Computed values

Within LDA, the (100) face of PdPt (P4/nmm) (4.1 Å film) is found to have a surface energy σ of 2.43 J/m2.
Within SevenNet-0 (machine-learned potential), the (100) face of NiSi (nickel monosilicide) (Pmmn) (8.9 Å film) (remark: doubtful) is found to have a surface energy σ of 1.21 J/m2.